Task: estimate the HSE06//r2SCAN+rVV10 result for Al2O3 (amorphous, initially bare) after HF adsorption to a surface coverage of 5.4 per square nanometer (1.11 nm² cell) (remark: a rebuilt layer, which a real surface needn't reach; one patch of a glass that a learned potential made; the slab may be too thin).
Answer: vacuum-level shift ΔE_vac from the unmodified surface, with the slab-interior potential as reference -0.91 eV

Q: What does HSE06//r2SCAN+rVV10 give for rearranged bare monoclinic HfO2(001) after replacement of 2.8 O/nm² with 2 F each (1.05 nm² cell)?
A: The vacuum-level shift ΔE_vac from the unmodified surface, with the slab-interior potential as reference is -0.03 eV.

Task: estimate the HSE06//r2SCAN+rVV10 result for fluorinated wurtzite-phase ZnO(10-10) in a rearranged configuration with surface fluorine, at an adsorbed HF loading of 1.5/nm² (1.34 nm² cell) (remark: a rebuilt layer, which a real surface needn't reach).
Answer: vacuum-level shift ΔE_vac from the unmodified surface, with the slab-interior potential as reference -0.29 eV

Q: What does RPBE//r2SCAN+rVV10 give for hydroxylated bixbyite Y2O3(111) [3.1 bridging OH nm⁻², 2.1 OH nm⁻² → Cl] (1.94 nm² cell)?
A: The vacuum-level shift ΔE_vac from the unmodified surface, with the slab-interior potential as reference is 1.25 eV.

Q: What does r2SCAN+rVV10 give for initially bare Si0.5Ge0.5(100), with buckled dimers (p(2×2)), after adsorbing 3.3 F per nm² (1.23 nm² cell) (remark: one random arrangement of the alloy; this method missed its lab check on level shifts)?
A: The vacuum-level shift ΔE_vac from the unmodified surface, with the slab-interior potential as reference is 0.71 eV.

Task: estimate the RPBE//r2SCAN+rVV10 result for HF-covered Si(110):H (one H atop each top-layer Si atom, 3.2 adsorbed HF per nm²) (1.25 nm² cell) (remark: a rebuilt layer, which a real surface needn't reach; r2SCAN+rVV10 missed its lab check on level shifts).
Answer: vacuum-level shift ΔE_vac from the unmodified surface, with the slab-interior potential as reference 0.38 eV

Task: estimate the HSE06//r2SCAN+rVV10 result for hydroxylated rutile SnO2(110), with 4.7 terminal OH and 4.7 bridging OH per nm², after adsorbing 4.7 HCl per nm² (1.29 nm² cell) (remark: sensitive to the slab's thickness).
Answer: vacuum-level shift ΔE_vac from the unmodified surface, with the slab-interior potential as reference 0.69 eV

Task: estimate the rev-vdW-DF2//r2SCAN+rVV10 result for InGaZnO4 (amorphous, initially bare) after HBr adsorption to a surface coverage of 7.7 per square nanometer (1.16 nm² cell) (remark: a rebuilt layer, which a real surface needn't reach; one patch of a glass that a learned potential made).
Answer: vacuum-level shift ΔE_vac from the unmodified surface, with the slab-interior potential as reference 0.76 eV

Task: estimate the r2SCAN+rVV10 result for rearranged bare β-Ga2O3(010) after HF adsorption to a coverage of 2.9 nm⁻² (1.37 nm² cell) (remark: a rebuilt layer, which a real surface needn't reach).
Answer: vacuum-level shift ΔE_vac from the unmodified surface, with the slab-interior potential as reference -1.35 eV

Q: What does HSE06//r2SCAN+rVV10 give for initially clean InP(110) with 0.7 adsorbed HF molecules per nm² (1.47 nm² cell) (remark: r2SCAN+rVV10 missed its lab check on level shifts)?
A: The vacuum-level shift ΔE_vac from the unmodified surface, with the slab-interior potential as reference is 0.28 eV.

Task: estimate the RPBE//r2SCAN+rVV10 result for the hydroxylated (0001) surface of α-quartz SiO2, initially with 9.7 geminal silanol groups nm⁻², after adsorbing 1.4 HF nm⁻² (1.44 nm² cell).
Answer: vacuum-level shift ΔE_vac from the unmodified surface, with the slab-interior potential as reference -0.33 eV

Q: What does r2SCAN+rVV10 give for GaN(0001), with NH2 on three in four of the top Ga atoms and NH3 on the rest, after replacing 1.0 NH2 per nm² by F (1.05 nm² cell) (remark: the polar slab has an unscreened field)?
A: The vacuum-level shift ΔE_vac from the unmodified surface, with the slab-interior potential as reference is 0.20 eV.

Q: What does HSE06//r2SCAN+rVV10 give for a rearranged form of amorphous Si3N4 with F and NH, after replacing 1.7 N per nm² by 3 F each (1.16 nm² cell) (remark: a rebuilt layer, which a real surface needn't reach; one patch of a glass that a learned potential made)?
A: The vacuum-level shift ΔE_vac from the unmodified surface, with the slab-interior potential as reference is 0.03 eV.

Task: estimate the rev-vdW-DF2//r2SCAN+rVV10 result for AlN (10-10) surface, bare before adsorption, with 2.2 × 10¹⁴ F atoms/cm² adsorbed (0.93 nm² cell).
Answer: vacuum-level shift ΔE_vac from the unmodified surface, with the slab-interior potential as reference 1.18 eV

Q: What does r2SCAN+rVV10 give for initially clean MgO(100) with 8.5 adsorbed HCl molecules per nm² (1.41 nm² cell) (remark: a rebuilt layer, which a real surface needn't reach)?
A: The vacuum-level shift ΔE_vac from the unmodified surface, with the slab-interior potential as reference is 2.16 eV.

Task: estimate the rev-vdW-DF2//r2SCAN+rVV10 result for m-ZrO2(-111) with 4.5 bridging OH nm⁻², after F substitution of 4.5 OH nm⁻² (1.33 nm² cell).
Answer: vacuum-level shift ΔE_vac from the unmodified surface, with the slab-interior potential as reference 0.84 eV

Task: estimate the RPBE//r2SCAN+rVV10 result for fluorinated bixbyite In2O3(111), with 3.4 bridging F per nm², after adsorbing 3.4 HF per nm² (1.78 nm² cell) (remark: a rebuilt layer, which a real surface needn't reach).
Answer: vacuum-level shift ΔE_vac from the unmodified surface, with the slab-interior potential as reference 0.19 eV

Task: estimate the r2SCAN+rVV10 result for initially bare anatase TiO2(101), after replacing 3.4 O per nm² by S (1.16 nm² cell).
Answer: vacuum-level shift ΔE_vac from the unmodified surface, with the slab-interior potential as reference 0.61 eV

Task: estimate the r2SCAN+rVV10 result for initially clean Ge(100)-p(2×2) with buckled dimers after adsorption of 1.6 O atoms per nm² (1.28 nm² cell) (remark: a rebuilt layer, which a real surface needn't reach; this method missed its lab check on level shifts).
Answer: vacuum-level shift ΔE_vac from the unmodified surface, with the slab-interior potential as reference 0.22 eV

Task: estimate the RPBE//r2SCAN+rVV10 result for 4H-SiC(0001), with one OH on each top Si atom, after replacing 12.2 OH per nm² by F (0.98 nm² cell) (remark: a rebuilt layer, which a real surface needn't reach; on the hexagonally stacked one of this polytype's two terraces; r2SCAN+rVV10 missed its lab check on level shifts; the starting surface has a lower form).
Answer: vacuum-level shift ΔE_vac from the unmodified surface, with the slab-interior potential as reference 2.48 eV

Task: estimate the RPBE//r2SCAN+rVV10 result for monolayer MoS2, after adsorbing 5.7 H per nm² (1.40 nm² cell) (remark: this coverage is unstable against its neighbours, or a lower structure was missed).
Answer: vacuum-level shift ΔE_vac from the unmodified surface, with the slab-interior potential as reference -0.36 eV

Task: estimate the RPBE//r2SCAN+rVV10 result for a rearranged form of hydroxylated hexagonal La2O3(0001), with OH, after replacing 2.5 OH per nm² by Br (1.20 nm² cell) (remark: a rebuilt layer, which a real surface needn't reach).
Answer: vacuum-level shift ΔE_vac from the unmodified surface, with the slab-interior potential as reference 1.41 eV